vdW-DF2 run on LuCuOTe in P4/nmm finished: hole mass (harmonic mean over directions) = 0.483 m_e
r²SCAN run on Cs₂AuCuSe₂ in C2/m (remark: doubtful) finished: hole mass (harmonic mean over directions) = 0.462 m_e
TASK run on MgCdZn4Te6 in P3m1 finished: hole mass (harmonic mean over directions) = 0.422 m_e
LDA run on Na₃BiSe₄ in I-42m finished: hole mass (harmonic mean over directions) = 1.516 m_e